Calculated properties

Q: What does revPBE give for the (111) surface plane of Pd (9.1 Å film)?
A: The electronic density of states near the Fermi level (within about 0.2 eV) is 2.329 states/eV per atom.

Task: estimate the DFT-r2SCAN result for Al3GaN4 [P3m1] (remark: doubtful: it includes the strain energy of another functional's geometry).
Answer: E_form -1.4 eV per atom

Q: What does revTPSS give for ordered Si0.5Ge0.5O2 [Cmmm, no. 65]?
A: The theoretical maximum bandgap in the neighbourhood of the Fermi energy is 2.879 eV and the theoretical E_gap (HOMO-LUMO) is 2.879 eV.

Q: What does HSE06@PBE give for the (11-20) surface plane of Li4CdP2 [R-3m, no. 166] (8.7 Å film)?
A: The E_vac − E_VBM is 4.7 eV.

Q: What does DFT-PBE give for the (11-20) surface plane of B2AsSb [R3m, no. 160] (3.5 Å film)?
A: The E_vac − E_VBM is 5.1 eV.

Q: What does DFT-PBE give for a neutral H interstitial in TiMn2B6 [R-3m] (36-atom cell)?
A: The maximum atomic displacement in the host lattice is 0.073 angstrom.

Q: What does DFT-r2SCAN give for LaMg2In9 [P-3m1, no. 164]?
A: The average volume per atom is 25 Å³ per atom.

Q: What does DFT-PBEsol give for Sn on the Al site (next to 8 Al, 3 Nb and 1 Ta) in ordered Ta0.5Nb0.5Al3 [C2/m, no. 12] (1 in 18)?
A: The electronic density of states near the Fermi level (within about 0.4 eV) is 0.205 states/eV per atom.

Q: What does DFT-PBE give for YLuSe2F2 [R-3m, no. 166]?
A: The frequency of the lowest Γ-point optical mode (negative values denote imaginary frequencies) is 41.62 cm⁻¹.

Q: What does DFT (LDA) give for Ba3MgNb2O9 [P-3m1, no. 164]?
A: The theoretical maximum bandgap in the neighbourhood of the Fermi energy is 2.713 eV and the theoretical E_gap (HOMO-LUMO) is 2.713 eV.

Q: What does MACE-MPA-0 (machine-learned potential) give for a neutral As-on-Bi antisite in InGaAsBi [R3m] (28-atom cell, from the pure elements)?
A: The formation enthalpy is -0.5 eV.

Q: What does DFT-PBE give for Zr on the Nb site in ordered KTa0.5Nb0.5O3 [R3m, no. 160] (1 in 4) (remark: doubtful)?
A: The cell spin magnetic moment is 0.317 μB and the largest single-site spin moment (m_max) is 0.026 μB.